First-principles data

Compound & System & Theory & Bi off-site displacement Δr [angstrom] \\
\hline
diamond (carbon) & bismuth on a lattice site (Bi$_\text{C}$), neutral, 1 unpaired electron & r2SCAN & 0.03 \\